## HfO2 [Pca21], C on O's site next to F on O's site, in its lowest form at each charge
r²SCAN results
remark: not checked against measurements
lowest eigenvalue of the elastic dipole tensor in charge state -1, with the Fermi level at the VBM (positive for lattice expansion): 3.5 eV
second-largest principal value of the elastic dipole tensor P$_{ij}$ at q = -1 with the Fermi level at the valence band edge (positive sign for expansion): 12.8 eV
largest elastic dipole eigenvalue at charge -1, Fermi energy at the valence-band maximum (positive if the lattice expands): 14.4 eV

## P-doped 3C-SiC (F-43m) with 3.12% of the Si sites substituted (1.5×10²¹ cm⁻³), periodic dopants in charge state q = 0, undoped lattice parameters from r2SCAN, w/o SOC
TASK on r2SCAN geometries results
remark: the same calculation in HSE06 missed its lab check
optical effective mass of the undoped host in the rigid-band approximation at the same electron concentration: 0.348 m_e
unscreened plasmon energy of the undoped host at matched electron density in the rigid-band approximation (RBA): 2.45 eV

## elementary step *CH$_2$N → *CH$_2$ + *N on the Hf/N-terminated (100) facet of HfN
harmonic transition-state theory on r2SCAN+rVV10//rev-vdW-DF2 results
remark: the same calculation in rev-vdW-DF2 missed its lab check on barriers; the program warned about an electronic state
log10 k$_f$(200 °C) in s⁻¹: -4.0
log10 k$_f$(300 °C) in s⁻¹: -1.3
log10 k$_f$(400 °C) in s⁻¹: 0.6
log₁₀(k_−1/s⁻¹), reverse step, per site with θ = 1 for each reacting adsorbate, T = 300 °C: 5.5

## gas-phase reaction HfF2(OH)2 → HfF2(OH) + OH
CCSD(T)//PBE0-D3(BJ) results
remark: not checked against measurements
bond dissociation enthalpy at 298 K: 557.3 kJ/mol

## O on Te's site beside a vacancy of Te in the same plane in free-standing monolayer 2H-MoTe2
HSE06 results
remark: such values missed their lab check
(0/+) level relative to the valence band maximum: -0.09 eV
donor ionization energy (0/+): 1.66 eV
(+1/0) charge transition level relative to the vacuum level: -5.30 eV
acceptor ionization energy (−/0): 0.93 eV
(−/0) level's depth below the conduction band minimum: 0.64 eV
(0/-1) charge transition level relative to the vacuum level: -4.29 eV

## N(CH$_3$)$_3$* → CH$_3$N(CH$_2$)CH$_3$* + H* on Mo(110)
harmonic transition-state theory on rev-vdW-DF2 results
remark: this method missed its lab check on barriers
log10 k$_f$(200 °C) in s⁻¹: 7.9
log10 k$_f$(300 °C) in s⁻¹: 8.7
log10 k$_f$(400 °C) in s⁻¹: 9.3
log₁₀(k_−1/s⁻¹), reverse step, per site with θ = 1 for each reacting adsorbate, T = 300 °C: 1.3
log10 of the probability of reaction per surface impingement from the gas at 300 °C: 0.0

## In$_2$O$_3$ (amorphous), O atom (bonded to 4 In; 3.37 Å from the defect) at interstitial H (charge +1; as a hydroxyl; nearest metals In at 2.9 Å, In at 2.9 Å, In at 2.9 Å, In at 3.1 Å and In at 3.1 Å)
LAK on r2SCAN geometries results
remark: such values missed their lab check; a learned potential made the glass; the sign means little, as η is near 1
C_Q(¹⁷O): 2.28 MHz

## InGaZnO$_4$ (amorphous), In atom (with a share of the trapped electrons; neighbours O at 2.18, 2.27, 2.35 and 2.41 Å; nearest metal Zn at 2.74 Å; 1.62 Å from the defect) at an O vacancy (charge 0; the missing O was bonded to 1 In and 3 Zn; nearest metals In at 1.6 Å, Zn at 1.8 Å, Zn at 2.2 Å, Zn at 2.6 Å and In at 3.2 Å)
r²SCAN results
remark: not checked against measurements; a learned potential made the glass; with the core hole its sign may differ
initial-state contribution to the In 1s binding energy shift from the average over In atoms in the defect-free film: 0.29 eV
initial-state In 1s core-level shift (CLS) from the same atom's binding energy in the pristine structure: 0.37 eV